Calculated properties

| formula | method | thermal-conductivity-weighted median phonon mean free path at 300 K from HSE06 BTE calculations [nm] | fractional four-phonon scattering rate Γ_4/Γ_tot of heat-carrying phonons at 300 K from the HSE06 Boltzmann transport equation (BTE) [%] |
|---|---|---|---|
| ferrous pseudobrookite (FeTi2O5) | DFT-HSE06 | 50.7 | 8.7 |